With rVV10, we obtain for C2I4S2 (#14) a density of 4.102 g/cm3, an average nearest-neighbor distance ⟨dNN⟩ of 2.034 Å, an a-axis length of 6.428 Å, a lattice parameter b of 6.558 Å, a c lattice constant of 11.47 Å and a cell angle beta (conventional cell) of 94.13 °.
Calculations on ordered In0.2Ga0.8As (#44) with PBEsol yield a K0 of 66 GPa.